Calculated properties

formula & symmetry & method & enthalpy of mixing ΔH$_{mix}$ from the P4/mmm end members CaPbSe$_{2}$ and CaSnSe$_{2}$ [meV atom⁻¹] \\
\hline
monoclinic PbSn$_{2}$Ca$_{3}$Se$_{6}$ & C2/m & DFT (r2SCAN) & 0.798 \\